Computed values

Formula; Space group; System; Method; Remark; Result
sodium aluminum telluride (NaAlTe₂); I4/mcm; (1 1 0) slab; band alignment in G0W0 (on r2SCAN's bands); edges about 1.7 eV deeper on a face of like energy; "electron affinity χ at the G_0W_0 level 2.34 eV; height of the G0W0 conduction band minimum above the proton reduction level at pH 7 1.69 eV; O₂/H₂O redox energy at pH 7 relative to the G0W0 quasiparticle VBM -0.28 eV; limiting driving force for water splitting at pH 7 on the most stable surface (G0W0) -0.28 eV"
MgRuO4; P2/c; -; DFT (r2SCAN); -; "maximum magnetic moment on an individual atom 0.83 μ_B; net magnetization 0.00 T; energy of the lowest non-ferromagnetic order relative to the ferromagnetic state -53 meV per magnetic atom"
beryllium cadmium tin phosphide (BeCdSn₂P₄); I4̄; -; DD-RSH-CAM with spin-orbit coupling; -; calculated band gap 1.59 eV
ZnMnGeO₄; R3̄; -; hybrid DFT (HSE06); -; "calculated direct band gap 3.23 eV; theoretical density 4.36 g cm⁻³; E_hull (compound itself excluded from the hull) -12 meV/atom"
TaNb3Se2; C2/m; -; DFT (r2SCAN); -; volume per atom 18.7 Å^3/atom
LaCuSbO; P4/nmm; (1 0 2) slab; DFT (r2SCAN); -; WF 3.96 eV
intermetallic V₄Al₅; C2/m; (1 0 0) slab; DFT (r2SCAN); -; E_surf 1.81 J m-2
Ag₇FeCr₈Zr₈S₃₂; Fmm2; -; DFT (r2SCAN); -; B_0 78 GPa
Co3NiSi8; Pm-3m; dilute Cu solute; DFT (r2SCAN); -; "E_sol(Cu) -0.01 eV; solution energy of Cu at the solubility limit 0.09 eV; volume change per Cu solute atom 2.5 Å3; change in heat of solution ΔH_sol on going from the elemental reference to saturation 0.10 eV"
PrCu4Al; P-6m2; -; DFT (r2SCAN); 4f moments left out; magnetization M 0.00 Bohr magnetons per atom
titanium vanadium carbide (Ti₂V₂C₃); R3̄m; (101̄7) slab; DFT (r2SCAN); -; E_surf 2.09 J m-2
La3AlC; Pm-3m; (111) surface; r2SCAN+rVV10; -; E_surf 0.96 J m-2
intermetallic La₄CoGa; C2/c; -; r2SCAN+rVV10; the magnetic order is undecided; "maximum magnetic moment on an individual atom 0.69 μ_B; net magnetization 0.03 T; absolute DOS spin polarization at E_F 8 %; energy of the lowest non-ferromagnetic order relative to the ferromagnetic state 3 meV per magnetic atom"
scandium silicide (Sc₅Si₆); Cmmm; -; DFT (r2SCAN); -; magnetization M 0.00 Bohr magnetons per atom
zirconium copper germanide (Zr₄CuGe); I422; (1 0 1) slab; DFT (r2SCAN); -; E_surf 1.81 J m-2
tantalum nickel telluride (TaNiTe₂); Pmna; -; r2SCAN+rVV10; -; ΔH_f -0.42 eV/atom